Simulation summary

| Compound | Symmetry | Functional | Result |
|---|---|---|---|
| CaMg2F6 | P-31m, no. 162 | DFT-r2SCAN | incompressibility 82 GPa |
| MgMnFeH6 | F-43m, no. 216 | r2SCANh | magnetic moment 0.00 μ_B/atom |